First-principles data

compound & space group & theory & result \\
\hline
Ti2Pd8Ge & Immm & r²SCAN & magnitude of CQ(Ge) 33.1 MHz; max. NQR freq. (Ge) 5.24 MHz \\
C18H10F4I2OS & P-1, No. 2 & r²SCAN+rVV10 & magnitude of CQ(S) 32.4 MHz; max. NQR freq. (S) 16.4 MHz \\
S5 Sb1 Sr2 Zn1 & Cmc21, No. 36 & r²SCAN & magnitude of CQ(Sb) 95.7 MHz; max. NQR freq. (Sb) 28.7 MHz \\
Zr3NiO & Cmcm & r²SCAN & magnitude of CQ(O) 0.651 MHz; max. NQR freq. (O) 0.193 MHz \\
LaPt2Al & P63/mmc & r²SCAN & magnitude of CQ(Al) 11.0 MHz; max. NQR freq. (Al) 3.29 MHz \\
C15H6BrF4N & P-1, No. 2 & r²SCAN+rVV10 & magnitude of CQ(Br) 632 MHz; max. NQR freq. (Br) 317 MHz \\
Au1 Ba2 Ga1 Zn6 & C2/m, No. 12 & r²SCAN & magnitude of CQ(Ga) 7.44 MHz; max. NQR freq. (Ga) 4.23 MHz \\
LaNi & Cmcm & r²SCAN & magnitude of CQ(Ni) 15.0 MHz; max. NQR freq. (Ni) 7.54 MHz \\